Computed values

Task: estimate the DFT code (rVV10) result for Hf-CHA (silica framework with 3 Ge).
Answer: binding energy Eb of adsorbed H2O 92.6 kJ mol⁻¹, ρ 2.03 g/cm^3 and maximum diameter of a sphere that can diffuse through 3.7 Å